formula, symmetry, system, experimental value, method, WF [eV]
Mo1 Ru1 V1 W1, F-43m, "(1 1 0) slab, 10.8 Å film", -, MS1, 4.8
orthorhombic molybdenum monoboride, -, "(1 0 0) slab, 6.3 Å film", -, HSE, 4.3
Mg2 Pd3 Sn1, P-3m1, "(10-10) slab, 11.7 Å film", -, GGA-PBEsol, 3.7
rock-salt SnSe, Fm-3m, "(110) surface, 14.7 Å film", SnSe (Pnma): work function 3.9 eV, GGA-PBEsol, 4.1
Co1 Cu2 Ni3, -, "(0001) surface slab, about 12 Å thick, with Pd for the outermost Ni", -, GGA-PBEsol, 5.4
PdNiSn4, P21/c, "(010) surface, 3.5 Å film", -, HSE, 4.2
La2 P1 Pd6, -, "(0001) surface slab, about 11 Å thick (on the ordered crystal's own axes)", -, TASK, 3.7
EuPd3, Pm-3m, "(111) surface, 9.5 Å film", -, HSE, 3.4
BaPdCuSb2, P4/nmm, "(100) surface, 4.7 Å film", -, r2SCAN+SOC, 3.5
Ga1 Mg1 Pd1, Pnma, "(0 1 0) slab, 6.3 Å film", -, GAM, 3.9
Al2 Cu1 Ni2, R3m, "(11-20) slab, 6.7 Å film", -, DFT-LDA, 4.5
Ag1 Ga1 La1 Sc1, F-43m, "(1 1 0) slab, 12.6 Å film", -, HISS, 3.2